{"formula": "Li2Co(CO3)2", "sg": "P21/c", "xc": "r2SCAN+U", "electron effective mass for density of states calculations [mₑ]": 25, "effective density of states at the conduction band edge at 300 K [cm⁻³]": 3.2e+21, "separation between the lowest conduction band and the next one of the same spin [eV]": 0.97, "effective hole mass [mₑ]": 27, "hole density-of-states effective mass [mₑ]": 15, "effective DOS Nv (T = 300 K) [cm⁻³]": 1.4e+21}
{"formula": "NaInZrBr6", "sg": "P-31c", "xc": "r2SCAN+rVV10", "electron effective mass for density of states calculations [mₑ]": 2.5, "effective density of states at the conduction band edge at 300 K [cm⁻³]": 9.9e+19, "energy separation to the next conduction band [eV]": 0.13, "effective hole mass [mₑ]": 0.65, "hole density-of-states effective mass [mₑ]": 0.62, "effective DOS Nv (T = 300 K) [cm⁻³]": 1.2e+19}
{"formula": "Tl₃Li₂NaBr₆", "sg": "C2/m", "xc": "r2SCAN+rVV10", "electron effective mass for density of states calculations [mₑ]": 1.1, "effective density of states at the conduction band edge at 300 K [cm⁻³]": 2.7e+19, "energy separation to the next conduction band [eV]": 0.23, "effective hole mass [mₑ]": 0.68, "hole density-of-states effective mass [mₑ]": 0.91, "effective DOS Nv (T = 300 K) [cm⁻³]": 2.2e+19}
{"formula": "MnBO₃", "sg": "C2/c", "xc": "r2SCAN+U", "electron effective mass for density of states calculations [mₑ]": 1.0, "effective density of states at the conduction band edge at 300 K [cm⁻³]": 2.6e+19, "separation between the lowest conduction band and the next one of the same spin [eV]": 1.10, "energy offset to the CBM of the other spin channel [eV]": 2.27, "effective hole mass [mₑ]": 1.8, "hole density-of-states effective mass [mₑ]": 2.1}
{"formula": "NpCdK₂S₄", "sg": "P2/m", "xc": "r2SCAN+rVV10", "electron effective mass for density of states calculations [mₑ]": 10, "effective density of states at the conduction band edge at 300 K [cm⁻³]": 8.2e+20, "separation between the lowest conduction band and the next one of the same spin [eV]": 0.05, "effective hole mass [mₑ]": 1.7, "hole density-of-states effective mass [mₑ]": 2.5, "effective DOS Nv (T = 300 K) [cm⁻³]": 1e+20}
{"formula": "ScHSe", "sg": "P-6m2", "xc": "r²SCAN", "electron effective mass for density of states calculations [mₑ]": 1.6, "effective density of states at the conduction band edge at 300 K [cm⁻³]": 5.1e+19, "energy separation to the next conduction band [eV]": 0.00, "effective hole mass [mₑ]": 0.16, "hole density-of-states effective mass [mₑ]": 0.21, "effective DOS Nv (T = 300 K) [cm⁻³]": 2.5e+18}
{"formula": "H", "sg": "Pa-3", "xc": "r2SCAN+rVV10", "electron effective mass for density of states calculations [mₑ]": 2.1, "effective density of states at the conduction band edge at 300 K [cm⁻³]": 7.7e+19, "energy separation to the next conduction band [eV]": 0.00, "effective hole mass [mₑ]": 4.0, "hole density-of-states effective mass [mₑ]": 21, "effective DOS Nv (T = 300 K) [cm⁻³]": 2.4e+21}
{"formula": "HfMgO₃", "sg": "Pnma", "xc": "r²SCAN", "electron effective mass for density of states calculations [mₑ]": 1.8, "effective density of states at the conduction band edge at 300 K [cm⁻³]": 5.9e+19, "energy separation to the next conduction band [eV]": 0.00, "effective hole mass [mₑ]": 1.1, "hole density-of-states effective mass [mₑ]": 1.0, "effective DOS Nv (T = 300 K) [cm⁻³]": 2.6e+19}
{"formula": "CdUO4", "sg": "Cmmm", "xc": "r²SCAN", "electron effective mass for density of states calculations [mₑ]": 11, "effective density of states at the conduction band edge at 300 K [cm⁻³]": 9.7e+20, "energy separation to the next conduction band [eV]": 0.07, "effective hole mass [mₑ]": 4.2, "hole density-of-states effective mass [mₑ]": 6.7, "effective DOS Nv (T = 300 K) [cm⁻³]": 4.4e+20}
{"formula": "ZrNa₂KF₈", "sg": "P2/m", "xc": "r²SCAN", "electron effective mass for density of states calculations [mₑ]": 21, "effective density of states at the conduction band edge at 300 K [cm⁻³]": 2.5e+21, "effective hole mass [mₑ]": 31, "hole density-of-states effective mass [mₑ]": 22, "effective DOS Nv (T = 300 K) [cm⁻³]": 2.6e+21, "energy separation to the next valence band of the same spin [eV]": 0.00}
{"formula": "C₂₀H₄₀CuN₆O₈", "sg": "P-1", "xc": "r2SCAN+rVV10", "electron effective mass for density of states calculations [mₑ]": 7.0, "effective density of states at the conduction band edge at 300 K [cm⁻³]": 4.6e+20, "separation between the lowest conduction band and the next one of the same spin [eV]": 0.76, "energy offset to the CBM of the other spin channel [eV]": 0.80, "effective hole mass [mₑ]": 12, "hole density-of-states effective mass [mₑ]": 5.3}
{"formula": "V₄O₅F₇", "sg": "P1", "xc": "r2SCAN+U", "electron effective mass for density of states calculations [mₑ]": 5.2, "effective density of states at the conduction band edge at 300 K [cm⁻³]": 3e+20, "separation between the lowest conduction band and the next one of the same spin [eV]": 0.12, "hole density-of-states effective mass [mₑ]": 25, "effective DOS Nv (T = 300 K) [cm⁻³]": 3.2e+21, "energy separation to the next valence band of the same spin [eV]": 0.02}